Calculations on a Ga atom (bonded to 4 O; 3.61 Å from the defect) at interstitial H (charge -1; as a hydroxyl; nearest metals Zn at 2.4 Å, Ga at 2.5 Å, Ga at 2.7 Å, Zn at 2.9 Å and Zn at 2.9 Å) in glassy InGaZnO4 with HSE06 on r2SCAN geometries (remark: such values missed their lab check; a learned potential made the glass; it may ionize in a larger cell; metals trap two of the electrons, and in HSE06 such forms are almost never as stable as charge +1) yield a gallium-71 quadrupolar coupling C_Q of -15.5 MHz.
Calculations on a Ga atom (bonded to 4 O at 1.78 to 1.93 Å) in amorphous indium gallium oxide with an atomic In:Ga ratio of 1:1 (quenched structure 3, no defects) with r²SCAN (remark: such values missed their lab check; a learned potential made the glass; the sign means little, as η is near 1) yield a gallium-71 quadrupolar coupling C_Q of -21.7 MHz and an EFG asymmetry parameter η of 0.94.
With HSE06 on r2SCAN geometries, we obtain for a Ga atom (bonded to 4 O; to 5 O without the defect; 2.31 Å from the defect) at an O vacancy holding one H (charge +1; as H on metal; the missing O was bonded to 4 Ga; nearest metals Ga at 1.8 Å, Ga at 2.1 Å, Ga at 2.2 Å, Ga at 2.3 Å and Ga at 3.4 Å) in glassy Ga2O3 (remark: such values missed their lab check; a learned potential made the glass) a gallium-71 quadrupolar coupling C_Q of 20.2 MHz.
Calculations on a Ga atom (neighbours O at 1.80, 1.81 and 1.87 Å; H at 1.65 Å; nearest metal Zn at 2.64 Å; 1.65 Å from the defect) at an O vacancy holding one H (charge +1; as H on metal; the missing O was bonded to 2 Ga and 2 Zn; nearest metals Ga at 1.9 Å, Zn at 2.1 Å, Zn at 2.5 Å, Ga at 3.0 Å and Zn at 3.1 Å) in amorphous multicomponent oxide with In, Ga and Zn cations in a mole ratio of 1:3:6 with HSE06 on r2SCAN geometries (remark: such values missed their lab check; a learned potential made the glass) yield a gallium-71 quadrupolar coupling C_Q of 16.2 MHz and an EFG asymmetry parameter η of 0.44.
With LAK on r2SCAN geometries, we obtain for a Ga atom (bonded to 5 O; 3.21 Å from the defect) at an O vacancy (charge 0; the missing O was bonded to 3 Ga; nearest metals Ga at 1.4 Å, Ga at 1.5 Å, Ga at 2.1 Å, Ga at 3.2 Å and Ga at 3.3 Å) in amorphous gallium zinc oxide with an atomic Ga:Zn ratio of 5:1 (remark: such values missed their lab check; a learned potential made the glass) a gallium-71 quadrupolar coupling C_Q of 21.6 MHz.
Calculations on a Ga atom (bonded to 4 O; 2.65 Å from the defect) at interstitial H (charge -1; as H on metal; nearest metals In at 1.7 Å, In at 2.0 Å, Ga at 2.6 Å, Ga at 2.7 Å and Ga at 3.5 Å) in amorphous In-Ga-Zn oxide (In:Ga:Zn = 3:2:1) with HSE06 on r2SCAN geometries (remark: such values missed their lab check; a learned potential made the glass; usually not the lowest form at this charge) yield a gallium-71 quadrupolar coupling C_Q of -17.5 MHz.
With HSE06 on r2SCAN geometries, we obtain for a Ga atom (bonded to 5 O at 1.85 to 2.19 Å) in amorphous multicomponent oxide with In, Ga and Zn cations in a mole ratio of 1:3:2 (quenched structure 1, no defects) (remark: such values missed their lab check; a learned potential made the glass) a gallium-71 quadrupolar coupling C_Q of -15.0 MHz.
With LAK on r2SCAN geometries, we obtain for a Ga atom (bonded to 4 O at 1.79 to 1.87 Å) in amorphous multicomponent oxide with In, Ga and Zn cations in a mole ratio of 1:1:2 (quenched structure 6, no defects) (remark: such values missed their lab check; a learned potential made the glass) a gallium-71 quadrupolar coupling C_Q of -16.9 MHz.
Calculations on a Ga atom (bonded to 5 O; 3.67 Å from the defect) at an O vacancy holding one H (charge +1; as H on metal; the missing O was bonded to 1 In and 3 Zn; nearest metals Zn at 1.9 Å, Zn at 1.9 Å, Zn at 1.9 Å, In at 2.4 Å and Zn at 3.4 Å) in amorphous multicomponent oxide with In, Ga and Zn cations in a mole ratio of 1:1:4 with r²SCAN (remark: such values missed their lab check; a learned potential made the glass) yield a gallium-71 quadrupolar coupling C_Q of -12.7 MHz and an EFG asymmetry parameter η of 0.58.
With LAK on r2SCAN geometries, we obtain for a Ga atom (bonded to 4 O; 4.00 Å from the defect) at an O vacancy holding two H (charge +2; as one H on metal and a hydroxyl; the missing O was bonded to 3 In and 1 Ga; nearest metals In at 2.1 Å, Ga at 2.1 Å, In at 2.4 Å, In at 2.6 Å and In at 3.3 Å) in amorphous indium gallium oxide with an atomic In:Ga ratio of 2:1 (remark: such values missed their lab check; a learned potential made the glass) a gallium-71 quadrupolar coupling C_Q of 8.8 MHz.
Calculations on a Ga atom (bonded to 5 O; 3.75 Å from the defect) at an O vacancy (charge 0; the missing O was bonded to 1 In and 2 Ga; nearest metals In at 1.6 Å, Ga at 1.7 Å, Ga at 2.1 Å, Ga at 3.5 Å and Ga at 3.7 Å) in amorphous multicomponent oxide with In, Ga and Zn cations in a mole ratio of 1:2:1 with r²SCAN (remark: such values missed their lab check; a learned potential made the glass) yield a gallium-71 quadrupolar coupling C_Q of 15.0 MHz and an EFG asymmetry parameter η of 0.48.
Calculations on a Ga atom (bonded to 4 O; 2.93 Å from the defect) at interstitial H (charge -1; as a hydroxyl; nearest metals In at 2.6 Å, In at 2.8 Å, Ga at 2.9 Å, Ga at 3.0 Å and Ga at 3.4 Å) in amorphous In-Ga oxide (In:Ga = 1:2) with HSE06 on r2SCAN geometries (remark: such values missed their lab check; a learned potential made the glass; metals trap two of the electrons, and in HSE06 such forms are almost never as stable as charge +1) yield a gallium-71 quadrupolar coupling C_Q of 16.0 MHz.